{"compound": "delta-titanium(III) nitride", "system": "+1% biaxial strain in the (001) plane", "method": "DFT-PBEsol", "electron-phonon resistivity at 300 K [μΩ·cm]": 15, "experiment": "unstrained TiN (Fm-3m): resistivity = 25 μΩ cm (bulk)"}
{"compound": "YTeF", "space_group": "C2/m, No. 12", "method": "r2SCAN+D3(BJ)-ATM", "remark": "doubtful", "static εr": 22}
{"compound": "NbPtAl2", "space_group": "P4/mmm, No. 123", "system": "-1.5% uniaxial strain along [001]", "method": "SCAN", "remark": "doubtful: it relaxed to a cell whose proportions differ from the given one's by over 8%", "density of states N(E) averaged over approximately EF ± 0.2 eV [states/eV per atom]": 0.401, "average band velocity magnitude at EF [10⁵ m/s]": 5.886, "energy difference ΔE with respect to the unstrained lattice [meV atom⁻¹]": 1.488, "stress along the uniaxial loading direction (positive for tension) [GPa]": -1.957}
{"compound": "RbAgZrF6", "space_group": "P312", "method": "DFT-r2SCAN", "lowest optical phonon frequency at Γ (imaginary shown as negative) [1/cm]": 16.18, "average high-frequency dielectric constant": 2.037, "orientationally averaged refractive index in the long-wavelength limit": 1.427, "ne − no": -0.065}